DFT results

| Crystal | Symmetry | Functional | Remark | Formation energy referenced to the P6̄m2 phases of Ni₂SnSb and Cu₂SnSb [meV/atom] |
|---|---|---|---|---|
| rhombohedral Cu₅NiSn₃Sb₃ | R3, rhombohedral | TPSS | doubtful: it includes the strain energy of another functional's geometry | 1.562 |